gamma-TeO₂(010) surface, 10.2 Å slab; PBE; ionization energy 5.8 eV
hcp Cd(0001) surface, 13.2 Å slab; RPBE; work function 3.5 eV; vs experiment: Cd (A3, P63/mmc): work function = 4.1 eV
FeAl(110) surface [Pm3̄m], 4.0 Å slab; PBE; density of states within about 0.2 eV of the Fermi level 0.882 states/eV per atom; spin polarisation near the Fermi level -49.60 %; largest spin moment on one atom 2.305 μB
TiPtSe₄ [P3̄m1]; optB88-vdW; density of states within about 0.4 eV of the Fermi level 0.300 states/eV per atom; shear modulus (Hill average) 24.28 GPa; Young's modulus (Hill average) 60.90 GPa; elastic constant C11 126.3 GPa; elastic constant C12 37.82 GPa; elastic constant C13 21.41 GPa
WNbS2Se2 [P3m1]; PBE+D3(BJ); lattice constant a 3.285 Å; lattice constant c 12.33 Å
Ta₂Si(101) surface [I4/mcm], 9.8 Å slab; PET-OMat-S (machine-learned potential); surface energy 2.5 J/m²
TiSiC₂ [P3m1], As replacing C (As(C)) (site 6 of 6), 1/18 substitution; MACE-MPA-0 (machine-learned potential); substitution energy 0.4 eV
In₂NAs [P3m1], Si replacing N (Si(N)) (site 1 of 2), Si doping level: 25%; PBEsol+D3(BJ); density of states within about 0.4 eV of the Fermi level 0.184 states/eV per atom
Te [Pm3̄m]; PET-OMAD-S (machine-learned potential); shear modulus (Hill average) 6.22 GPa; Young's modulus (Hill average) 17.91 GPa; elastic constant C11 79.96 GPa; elastic constant C12 34.93 GPa; elastic constant C44 1.56 GPa; vs experiment: Te (A8, P3121): shear modulus = 16.7 GPa, Young's modulus = 41.2 GPa
MnP-type FeP(100) surface [Pnma], 10.2 Å slab; AM05 (remark: not the ground state); computed band gap 0.0 eV
PtInAl [I4̄m2], neutral Pt-on-In antisite (Pt(In)), in-plane strain: +3.6% biaxial, plane: (001), cell size: 24 atoms, μ_i = μ_i(pure element); MACE-MPA-0 (machine-learned potential); formation energy 0.6 eV
Co₂Ni₃Si₁₀ [Immm]; r²SCAN; density of states within about 0.4 eV of the Fermi level 0.145 states/eV per atom